First-principles data

crystal; space group; case; functional; remark; result
amorphous In-Ga-Zn-O (In:Ga:Zn = 1:3:6); -; "Ga atom (with a share of the trapped electrons; neighbours O at 1.90, 1.94 and 1.99 Å; nearest metal Zn at 2.47 Å; 1.79 Å from the defect) at an O vacancy holding one H (charge -1; as H on metal; the missing O was bonded to 1 Ga and 3 Zn; nearest metals Zn at 1.7 Å, Ga at 1.8 Å, Zn at 2.1 Å, Zn at 2.1 Å and Ga at 3.4 Å)"; r²SCAN ΔSCF; "not checked against measurements; a learned potential made the glass; it may ionize in a larger cell; metals trap two of the electrons, and in HSE06 such forms are almost never as stable as charge +1; without the cell's charged background, about 0.2 eV higher per unit of positive charge"; core-electron binding energy shift ΔCEBE of Ga 2p from the Ga mean in the defect-free film -0.79 eV
bare monoclinic ZrO2(-111); -; C atom (bonded to O, and to Zr of the surface) of intact adsorbed CO, coverage 0.75 per nm²; HSE06 ΔSCF on r²SCAN+rVV10 geometries; "its lab check passed, but had no case like this; less sure, as electrons probably drifted into a level that the hole pulls down"; EB(C 1s) (adsorbate-free surface E_vac = 0, calibrated to one experimental line) 294.51 eV
ordered Hf0.5Zr0.5O2; #7; fluorine substituting for oxygen neighboring tungsten substituting for hafnium (FO–WHf), polar orthorhombic phase, Hf and Zr in alternate (001) planes, charge +1, spin 1, on the O site with 2 Hf and 1 Zr at a mean 2.11 Å, about C1 symmetry, nucleus: O with 1 W at 2.06 Å, 1 Hf at 2.15 Å and 2 Zr at 2.18 to 2.29 Å, 2.06 Å from the atom with the most spin; r²SCAN on HSE06 geometries; in a test radical the isotropic part was over 25% off the all-electron value; "isotropic part of the ¹⁷O hyperfine tensor -2.68 MHz; anisotropic part b of the ¹⁷O hyperfine interaction (A∥ = a_iso + 2b) -2.51 MHz"
hexagonal Ti2AlN; #194; platinum hopping between interstitial positions; r2SCAN; -; "transition-state platinum magnetic moment 0 μB; V_rel (saddle point) 14.5 Å3; nearest platinum-aluminum distance at the transition state 2.27 Å; nearest platinum-titanium distance at the transition state 2.54 Å"
cubic diamond (C); -; nitrogen on a lattice site neighboring nitrogen on a lattice site (NC–NC), charge +1, spin 1/2, about D3d symmetry, nucleus: C with 4 C at 1.54 Å, 4.36 Å from the atom with the most spin, mean of 6 alike; HSE06; -; "principal ¹³C hyperfine coupling constant of smallest magnitude 0.20 MHz; ¹³C hyperfine tensor eigenvalue with the second-largest absolute value 0.32 MHz; principal ¹³C hyperfine coupling constant of largest magnitude 0.87 MHz; core-polarization correction to the ¹³C Fermi-contact hyperfine coupling -0.02 MHz"
La on Zr's site in amorphous Cu50Zr50; -; mean over sites; r2SCAN; "not checked against measurements; a learned potential made the glass; only 1 site gave a value"; substitution energy relative to bulk La and bulk Zr 0.89 eV
gas-phase ion-pair formation e⁻ + BMe3(SMe2) → BMe2(SMe2)⁺ + CH3⁻ + e⁻; -; -; CCSD(T)//ωB97X-D3(BJ); not checked against measurements; 0 K thermochemical limit for the reaction 8.66 eV
wurtzite AlN; -; silicon substituting for aluminum neighboring a nitrogen vacancy (SiAl–VN), charge 0, C3v symmetry, atom: the defect's Si, with 3 N as neighbours; RPBE at r²SCAN's lattice; -; Einstein frequency along the stiffest axis (all other atoms fixed) 430 cm⁻¹
Al(dmap)I2 adsorbed on Al/Cu-terminated θ-CuAl2(101); -; dmap: 1-dimethylamino-2-propoxide; optB88-vdW//rev-vdW-DF2; "the same calculation in rev-vdW-DF2 missed its lab check; some starts fell apart, so it may be short-lived"; "E_ads (negative if bound) -1.61 eV; formation energy with respect to solid Al and gas-phase CH4, H2O, NH3, HI and H2 -1.16 eV"
amorphous In-Zn oxide (In:Zn = 5:1); -; "O atom (neighbours Zn at 2.11 Å (which has 5 O), Zn at 2.16 Å (4 O), In at 2.17 Å (5 O), In at 2.18 Å (3 O); 2.62 Å from the defect) at an O vacancy (charge 0; the missing O was bonded to 2 In and 1 Zn; nearest metals In at 1.2 Å, In at 2.1 Å, Zn at 2.2 Å, Zn at 3.1 Å and In at 3.4 Å), 1 eV broadening, energy scale calibrated to ZnO's measured peak"; r²SCAN with a full core hole; "such values missed their lab check; a learned potential made the glass"; "O K-edge absorption threshold (taken at a cross-section of 0.25 Mb) 531.09 eV; O K-edge absorption centroid position in the 528–548 eV window 538.38 eV; O K-edge XAS peak position (1st of 5 peaks) 532.2 eV; E_peak (O K-edge XAS, 2nd of 5 peaks) 535.2 eV; energy of the 3rd of 5 peaks in the O K-edge XAS spectrum 536.9 eV; energy position of peak 4 of 5 in the O K-edge X-ray absorption near-edge structure 540.9 eV"
the gas-phase protolysis Mo(CH2CHCH2)Cp(CO)2 + (CH3)2NNH2 → Mo(CH3N(CH3)NH)Cp(CO)2 + CH3CHCH2; -; -; transition-state theory with Eckart tunneling on ωB97M-V//ωB97X-D3(BJ); this method missed its lab check on rates; "log₁₀ reaction probability per collision (100 °C, high-pressure limit) -22.5; log₁₀ reaction probability per collision (200 °C, high-pressure limit) -19.2; log₁₀ reaction probability per collision (300 °C, high-pressure limit) -16.9; log₁₀ reaction probability per collision (400 °C, high-pressure limit) -15.3"
amorphous SiO2 with 1.4 free OH per nm²; -; ligand transfer O* + PF5 → O-PF4* + F*, which hands F to a top Si atom (originally bonded to 4 O), 1.45 nm² cell; RPBE//r²SCAN+rVV10; "not checked against measurements; one patch of a glass that a learned potential made; the site is in a strained three-membered ring; the surface is metastable, as it has a lower form"; pre-reaction adsorption energy, negative for a bound state 0.31 eV
bare Cu(111) slab; -; Ru atom (bonded to 8 C, and to Cu of the surface) of intact adsorbed RuCpEt(CO)2, at a coverage of 1.14/nm²; PBEsol ΔSCF on r²SCAN+rVV10 geometries; "not checked against measurements; less sure for a transition metal in a compound"; core-level Ru 3d5/2 binding-energy shift (relative to Ru bonded to 8 C in gaseous RuCpEt(CO)2, after adding the adsorbate-free surface's work function) -1.53 eV
pyridine adsorbed on β-Si3N4(0001) with 6.0 Si-H and 6.0 NH per nm²; -; non-dissociative adsorption, θ = 0.67 nm⁻²; r²SCAN+rVV10 in VASP; not checked against measurements; adsorption energy E_ads (negative = exothermic) -0.50 eV
parallel bilayer of GaSe-type AlSe in AbbA BccB stacking; -; stacking notation starts at the bottom, capitals mark anions; r²SCAN+rVV10; -; "distance from the top atomic plane of the lower layer to the bottom atomic plane of the upper layer 3.376 Å; interlayer C-mode frequency (rigid-layer approximation) 14.2 cm⁻¹; layer-breathing mode (LBM) frequency for rigid layers 28.5 cm⁻¹"
SiH3CH3 adsorbed on Si-terminated IrSi(011) (axes b < a < c) precovered with 8.9 CH3 per nm²; -; 1.57 nm² surface supercell; rev-vdW-DF2; "this method missed its lab check on clean surfaces; the layer rearranges into a lower form than its reference; it may split as it lands"; adsorption energy difference from the bare surface (positive if weaker) 0.13 eV